Calculated properties

According to an optimally tuned hybrid (PBE-based, with a spin-orbit correction), triclinic Cu4P3Se4 in P-1, triclinic has a calculated energy difference ΔEg between the smallest direct and fundamental band gaps using the optimally tuned (OT) hybrid of 0.26 eV. According to an optimally tuned hybrid (PBE-based, with a spin-orbit correction), triclinic hafnium titanate (HfTiO4) in P-1, triclinic has a calculated energy difference ΔEg between the smallest direct and fundamental band gaps using the optimally tuned (OT) hybrid of 0.12 eV.